compound; symmetry; case; theory; remark; result
α-gallium mononitride; -; Be_i-B_Ga complex, charge +1, spin 1/2, about Cs symmetry, nucleus: Ga with 4 N at 1.93 to 2.04 Å, 3.25 Å from the atom with the most spin, mean of 2 alike; PBEsol on HSE06 geometries; this charge is never the stable one; "C_Q(⁶⁹Ga) 18.4 MHz; Voronoi atomic spin population ρ 0.008 electrons"
β-gallium sesquioxide; C2/m, No. 12; W_Ga center, charge 0, spin 3/2, on the Ga site with 6 O at a mean 2.00 Å, about Cs symmetry, nucleus: Ga with 4 O at 1.82 to 1.86 Å, 3.4 Å from the atom with the most spin, mean of 2 alike; HSE06; -; "C_Q(⁶⁹Ga) 18.9 MHz; η 0.57; Voronoi atomic spin population ρ 0.006 electrons; l = 0 projected spin population in the atom's PAW sphere 0.004 electrons; p contribution to the site's PAW-sphere spin magnetisation 0.003 electrons; d-orbital spin population in the atom's PAW sphere 0.001 electrons"